Computed values

[r²SCAN+rVV10//rev-vdW-DF2] atomic carbon adsorbed as a layer on Ir(211), 1.09 nm² cell (remark: the surface itself rearranges; may be far too high, as forms that rebuild the surface were set aside): adlayer formation energy per adsorbate at 11.0/nm², with gaseous CH4 and H2 as reference states = 1.91 eV, adlayer formation energy per adsorbate at 14.6/nm², with gaseous CH4 and H2 as reference states = 2.29 eV
[rev-vdW-DF2] OH-covered Rh(211), 1.07 nm² cell (remark: at best metastable in rev-vdW-DF2): adlayer formation energy per adsorbate at 9.4/nm², with gaseous H2O and H2 as reference states = -0.22 eV
[r²SCAN+rVV10//rev-vdW-DF2] layer of adsorbed C5H5 on a Mo(110) slab, 1.12 nm² cell (remark: not checked against measurements; at best metastable in rev-vdW-DF2; a forced packing, past saturation): adlayer formation energy per adsorbate at 4.5/nm², with gaseous CH4 and H2 as reference states = 5.20 eV
[rev-vdW-DF2] SiH-covered Cu(111), 0.9 nm² cell (remark: at best metastable in rev-vdW-DF2): adlayer formation energy per adsorbate at 14.4/nm², with gaseous SiH4 and H2 as reference states = -0.15 eV
[RPBE//rev-vdW-DF2] an adlayer of atomic I on Si-terminated C49-TiSi2(021) (axes a < c < b), 1.36 nm² cell (remark: not checked against measurements; the surface itself rearranges): average formation energy per adsorbate with respect to I2 gas, 8.8 adsorbates/nm² = -0.49 eV
[RPBE//rev-vdW-DF2] (100) facet of δ-Ni2Si (b < a < c setting), Ni-terminated, with adsorbed SiCl, 1.05 nm² cell (remark: not checked against measurements; lies above a mixture of thinner and denser layers in rev-vdW-DF2): average formation energy per adsorbate at a coverage of 2.9 nm⁻², relative to gas-phase SiH4, HCl and H2 = -1.40 eV, average formation energy per adsorbate at a coverage of 3.8 nm⁻², relative to gas-phase SiH4, HCl and H2 = -1.34 eV
[rev-vdW-DF2] Me-amd adlayer on Ru(10-11), 1.59 nm² cell, Me-amd: N,N'-dimethylacetamidinate (remark: not checked against measurements; a forced packing, past saturation): average formation energy per adsorbate at a coverage of 4.4 nm⁻², relative to gas-phase CH4, NH3 and H2 = 3.60 eV
[optB88-vdW//rev-vdW-DF2] C2H5-covered W(110), 1.14 nm² cell: adlayer formation energy per adsorbate at 0.9/nm², with gaseous CH4 and H2 as reference states = 0.51 eV, adlayer formation energy per adsorbate at 2.6/nm², with gaseous CH4 and H2 as reference states = 0.55 eV, adlayer formation energy per adsorbate at 3.5/nm², with gaseous CH4 and H2 as reference states = 0.58 eV, adlayer formation energy per adsorbate at 5.3/nm², with gaseous CH4 and H2 as reference states = 0.64 eV, adlayer formation energy per adsorbate at 6.1/nm², with gaseous CH4 and H2 as reference states = 0.81 eV, adlayer formation energy per adsorbate at 7.9/nm², with gaseous CH4 and H2 as reference states = 1.11 eV
[rev-vdW-DF2] SiF-covered Ni/Si-terminated NiSi(111), 1.16 nm² cell (remark: not checked against measurements): average formation energy per adsorbate at a coverage of 0.9 nm⁻², relative to gas-phase HF, SiH4 and H2 = -2.05 eV, average formation energy per adsorbate at a coverage of 3.5 nm⁻², relative to gas-phase HF, SiH4 and H2 = -1.79 eV, average formation energy per adsorbate at a coverage of 6.9 nm⁻², relative to gas-phase HF, SiH4 and H2 = -1.55 eV, average formation energy per adsorbate at a coverage of 8.6 nm⁻², relative to gas-phase HF, SiH4 and H2 = -1.49 eV, average formation energy per adsorbate at a coverage of 10.4 nm⁻², relative to gas-phase HF, SiH4 and H2 = -1.47 eV, average formation energy per adsorbate at a coverage of 13.0 nm⁻², relative to gas-phase HF, SiH4 and H2 = -1.17 eV
[r²SCAN+rVV10//rev-vdW-DF2] an adlayer of SiCl on Si-terminated tetragonal MoSi2(112), 1.24 nm² cell (remark: not checked against measurements; the surface itself rearranges): average formation energy per adsorbate at a coverage of 3.2 nm⁻², relative to gas-phase SiH4, HCl and H2 = -1.35 eV, average formation energy per adsorbate at a coverage of 8.1 nm⁻², relative to gas-phase SiH4, HCl and H2 = -1.15 eV
[r²SCAN+rVV10//rev-vdW-DF2] Br-covered Al3Ta(110) surface with Al termination (atomic Br adlayer), 1.4 nm² cell (remark: not checked against measurements; the surface itself rearranges; may be far too high, as forms that rebuild the surface were set aside): average formation energy per adsorbate with respect to Br2 gas, 7.9 adsorbates/nm² = -2.02 eV, average formation energy per adsorbate with respect to Br2 gas, 8.6 adsorbates/nm² = -1.93 eV, average formation energy per adsorbate with respect to Br2 gas, 10.0 adsorbates/nm² = -1.76 eV
[rev-vdW-DF2] Al(CH3)-covered Co(0001), 0.85 nm² cell (remark: not checked against measurements; the surface itself rearranges; at best metastable in rev-vdW-DF2; a forced packing, past saturation): average formation energy per adsorbate at a coverage of 12.9 nm⁻², relative to bulk Al and gas-phase CH4 and H2 = 0.41 eV
[rev-vdW-DF2] pentane-2,4-dionate on the Ni(111) surface, 0.85 nm² cell, acac: acetylacetonate (remark: not checked against measurements): average formation energy per adsorbate at a coverage of 1.2 nm⁻², relative to gas-phase CH4, H2O and H2 = 4.24 eV, average formation energy per adsorbate at a coverage of 2.4 nm⁻², relative to gas-phase CH4, H2O and H2 = 4.36 eV, average formation energy per adsorbate at a coverage of 3.5 nm⁻², relative to gas-phase CH4, H2O and H2 = 4.74 eV, average formation energy per adsorbate at a coverage of 4.7 nm⁻², relative to gas-phase CH4, H2O and H2 = 5.28 eV
[RPBE//rev-vdW-DF2] atomic Si adsorbed on Si-terminated CoSi2(111), 1.12 nm² cell (remark: not checked against measurements): adlayer formation energy per adsorbate at 0.9/nm², with gaseous SiH4 and H2 as reference states = -0.16 eV, adlayer formation energy per adsorbate at 16.1/nm², with gaseous SiH4 and H2 as reference states = -0.09 eV, adlayer formation energy per adsorbate at 21.5/nm², with gaseous SiH4 and H2 as reference states = 0.37 eV
[r²SCAN+rVV10//rev-vdW-DF2] adlayer of Me-amd on Al-terminated θ-CuAl2(001), 1.83 nm² cell, Me-amd: N,N'-dimethylacetamidinate (remark: not checked against measurements): average formation energy per adsorbate at a coverage of 0.5 nm⁻², relative to gas-phase CH4, NH3 and H2 = 2.89 eV, average formation energy per adsorbate at a coverage of 1.1 nm⁻², relative to gas-phase CH4, NH3 and H2 = 2.90 eV, average formation energy per adsorbate at a coverage of 1.6 nm⁻², relative to gas-phase CH4, NH3 and H2 = 2.95 eV, average formation energy per adsorbate at a coverage of 2.2 nm⁻², relative to gas-phase CH4, NH3 and H2 = 3.04 eV, average formation energy per adsorbate at a coverage of 2.7 nm⁻², relative to gas-phase CH4, NH3 and H2 = 3.11 eV, average formation energy per adsorbate at a coverage of 3.3 nm⁻², relative to gas-phase CH4, NH3 and H2 = 3.30 eV
[rev-vdW-DF2] an adlayer of SiH3 on Co/Si-terminated CoSi(100), 1.17 nm² cell (remark: not checked against measurements): adlayer formation energy per adsorbate at 0.9/nm², with gaseous SiH4 and H2 as reference states = -1.21 eV, adlayer formation energy per adsorbate at 1.7/nm², with gaseous SiH4 and H2 as reference states = -1.25 eV, adlayer formation energy per adsorbate at 3.4/nm², with gaseous SiH4 and H2 as reference states = -1.26 eV, adlayer formation energy per adsorbate at 4.3/nm², with gaseous SiH4 and H2 as reference states = -1.24 eV, adlayer formation energy per adsorbate at 5.1/nm², with gaseous SiH4 and H2 as reference states = -1.22 eV, adlayer formation energy per adsorbate at 6.0/nm², with gaseous SiH4 and H2 as reference states = -1.01 eV
[rev-vdW-DF2] layer of adsorbed cyclopentadienyl (Cp) on the Si-terminated (10-12) surface of NbSi2, 1.53 nm² cell (remark: not checked against measurements): adlayer formation energy per adsorbate at 4.6/nm², with gaseous CH4 and H2 as reference states = 5.65 eV
[r²SCAN+rVV10//rev-vdW-DF2] CN* adlayer on HfSi(210) (Si termination, b < c < a), 1.07 nm² cell (remark: not checked against measurements; the surface itself rearranges; at best metastable in rev-vdW-DF2): average formation energy per adsorbate at a coverage of 9.4 nm⁻², relative to gas-phase CH4, NH3 and H2 = 2.93 eV
[optB88-vdW//rev-vdW-DF2] CN-covered Al/Rh-terminated RhAl(110), 1.01 nm² cell (remark: not checked against measurements): average formation energy per adsorbate at a coverage of 1.0 nm⁻², relative to gas-phase CH4, NH3 and H2 = 2.15 eV, average formation energy per adsorbate at a coverage of 3.0 nm⁻², relative to gas-phase CH4, NH3 and H2 = 2.10 eV, average formation energy per adsorbate at a coverage of 4.0 nm⁻², relative to gas-phase CH4, NH3 and H2 = 2.11 eV, average formation energy per adsorbate at a coverage of 5.9 nm⁻², relative to gas-phase CH4, NH3 and H2 = 2.25 eV, average formation energy per adsorbate at a coverage of 7.9 nm⁻², relative to gas-phase CH4, NH3 and H2 = 2.44 eV, average formation energy per adsorbate at a coverage of 15.8 nm⁻², relative to gas-phase CH4, NH3 and H2 = 4.00 eV
[rev-vdW-DF2] H-covered RuAl(100) surface with Al termination (atomic H adlayer), 1.07 nm² cell (remark: not checked against measurements; lies above a mixture of thinner and denser layers in rev-vdW-DF2): average formation energy per adsorbate with respect to H2 gas, 3.7 adsorbates/nm² = -0.18 eV, average formation energy per adsorbate with respect to H2 gas, 7.4 adsorbates/nm² = -0.20 eV, average formation energy per adsorbate with respect to H2 gas, 11.2 adsorbates/nm² = -0.21 eV, average formation energy per adsorbate with respect to H2 gas, 14.9 adsorbates/nm² = -0.21 eV
[rev-vdW-DF2] C-covered Al3Ti(110) surface with Al termination (atomic C adlayer), 1.4 nm² cell (remark: not checked against measurements): adlayer formation energy per adsorbate at 0.7/nm², with gaseous CH4 and H2 as reference states = 2.13 eV
[optB88-vdW//rev-vdW-DF2] surface-bound SiH3 layer on (010)-oriented ScSi with scandium–silicon termination (unit cell with c < a < b), 1.16 nm² cell (remark: not checked against measurements): adlayer formation energy per adsorbate at 0.9/nm², with gaseous SiH4 and H2 as reference states = -1.01 eV, adlayer formation energy per adsorbate at 1.7/nm², with gaseous SiH4 and H2 as reference states = -0.90 eV, adlayer formation energy per adsorbate at 2.6/nm², with gaseous SiH4 and H2 as reference states = -0.88 eV, adlayer formation energy per adsorbate at 3.4/nm², with gaseous SiH4 and H2 as reference states = -0.89 eV, adlayer formation energy per adsorbate at 4.3/nm², with gaseous SiH4 and H2 as reference states = -0.86 eV, adlayer formation energy per adsorbate at 5.2/nm², with gaseous SiH4 and H2 as reference states = -0.80 eV
[optB88-vdW//rev-vdW-DF2] layer of adsorbed SiF on silicon-terminated Mo5Si3 (110), 1.01 nm² cell (remark: not checked against measurements; at best metastable in rev-vdW-DF2): average formation energy per adsorbate at a coverage of 10.9 nm⁻², relative to gas-phase HF, SiH4 and H2 = -1.26 eV, average formation energy per adsorbate at a coverage of 12.9 nm⁻², relative to gas-phase HF, SiH4 and H2 = -1.09 eV
[optB88-vdW//rev-vdW-DF2] adlayer of atomic Si on Si-terminated tetragonal WSi2(112), 1.24 nm² cell (remark: not checked against measurements): adlayer formation energy per adsorbate at 0.8/nm², with gaseous SiH4 and H2 as reference states = 0.01 eV, adlayer formation energy per adsorbate at 2.4/nm², with gaseous SiH4 and H2 as reference states = -0.02 eV, adlayer formation energy per adsorbate at 4.8/nm², with gaseous SiH4 and H2 as reference states = -0.06 eV, adlayer formation energy per adsorbate at 12.1/nm², with gaseous SiH4 and H2 as reference states = 0.06 eV